Computed values

## monoclinic ordered Hf0.5Zr0.5Cl2 (Pm)
HSE06+D3(BJ) results
remark: doubtful: it includes the strain energy of another functional's geometry
energy of mixing from ZrCl2 and HfCl2 in the Fmm2 structure: -1.128 meV/atom